Crystal & Symmetry & System & Method & Remark & E$_{form}$ [eV per atom] \\
\hline
TaHf$_{3}$S$_{2}$Te$_{3}$Se$_{3}$ & Pm & - & DFT (LDA) & doubtful: it includes the strain energy of another functional's geometry & -1.06 \\
Mg2Y3Sc & P4/mmm & - & DFT (LDA) & doubtful: it includes the strain energy of another functional's geometry & 0.00 \\
SbSeCl & C2/m & - & r²SCAN+D3(BJ) & - & -0.63 \\
Pt$_{2}$SnSTe$_{4}$Se & Cm & - & PET-MAD-S 1.6 (machine-learned potential) & doubtful: it includes the strain energy of another functional's geometry & -0.35 \\
GaPdSrBa & R3m & - & DFT-HSE06 & doubtful: it includes the strain energy of another functional's geometry & -0.58 \\
Cr$_{2}$Ti$_{2}$C$_{3}$N & R-3m & - & DFT-HSE06 & doubtful: it includes the strain energy of another functional's geometry & -0.35 \\
In$_{2}$Pd$_{4}$La & I4/mmm & - & DFT-PBEsol & - & -0.69 \\
ReWSSe$_{3}$ & Pmn2$_{1}$ & atomically thin sheet, 1-layer slab & HSE06+D3(BJ) & doubtful: it includes the strain energy of another functional's geometry & -0.29 \\